First-principles data

* monoclinic Ga6ZnCa2 (C2/m), (110) slab, 15.1 Å thick film: WC work function Φ 3.0 eV
* orthorhombic CuLuO3 (Pnma): r2SCAN+D3(BJ)-ATM (remark: doubtful) hole effective mass mh* harmonically averaged over directions 2.734 m₀
* SrBiO3 (R3): hybrid DFT (HSE06) (remark: doubtful) average electron effective mass 3.95 m₀
* orthorhombic CdBeSe2 (Pmc2_1), Br_Se defect (site 1 of 2), substituted fraction x = 1/16: hybrid DFT (HSE06) (remark: doubtful: it includes the strain energy of another functional's geometry) substitution energy 2.1 eV
* MnFe2F8 (I-42m), (110) surface, 10.0 Å film: hybrid DFT (HSE06) (remark: not the ground state; doubtful: the result may have an error that comes from the set-up or the analysis) max. atomic spin moment ms 4.511 μB
* Ir, thin (0001)-oriented layer, thickness of about 13 Å, with substitution of the outermost Ir by Pt: TASK mean density of states in a window of roughly ±0.2 eV centred on EF 1.153 states/eV per atom
* monoclinic BiFePb2O6 (C2/m): PET-OMat-S (machine-learned potential) (remark: not the ground state; without LO-TO splitting) highest optical phonon frequency at Γ 557 cm⁻¹
* orthorhombic Ni5Ru (Pmmn), (010) slab, 11.2 Å thick film: r2SCAN+rVV10 magnetic moment per atom 0.9 μB per atom
* orthorhombic CuSr2O3 (Immm), La_Sr defect, substituted fraction x = 1/10: DFT (r2SCAN) unit cell dimension a 3.492 angstrom, unit-cell parameter b 3.944 angstrom, c-axis length 12.66 angstrom, ⟨d⟩ from the doped site to its 7 NNs 2.521 angstrom, relative change in volume per atom 0.452 %
* monoclinic Sn5O6 (P2_1/c), F_O defect (site 2 of 3), substituted fraction x = 1/24: r2SCAN+rVV10 net μ_spin per cell 1 μB, max. atomic spin moment ms 0.067 μB
* trigonal HfNbCSn (P-3m1), (11-20) slab, 4.9 Å thick film: r2SCAN+SOC mean density of states in a window of roughly ±0.2 eV centred on EF 0.621 states/eV per atom
* tetragonal Rh4Fe (I4/mmm), neutral v_Rh defect (next to 12 Rh), periodic cell with 25 atoms: DFT (r2SCAN) (remark: not the ground state) average outward displacement of the defect's nearest neighbors -0.032 angstrom, maximum atomic displacement in the host lattice 0.051 angstrom
* CsLiCd3O4 (Cm), (010) surface, 7.5 Å film: DFT (PBEsol) specific surface energy 0.7 J/m2
* orthorhombic ordered Sn0.125Si0.375Ge0.5 (Fmm2), Bi_Sn defect, substituted fraction x = 1/4: DFT (r2SCAN) unit cell dimension a 8.098 angstrom, unit-cell parameter b 16.07 angstrom, c-axis length 11.36 angstrom, ⟨d⟩ from the doped site to its 4 NNs 2.725 angstrom, relative change in volume per atom 0.727 %
* orthorhombic MgBa2P2 (Cmc2_1), (100) slab, 6.6 Å thick film: HISS electron affinity (EA) 2.7 eV
* monoclinic In2Nb5 (C2/m), (001) slab, 14.7 Å thick film: HISS calculated band-gap energy 0.0 eV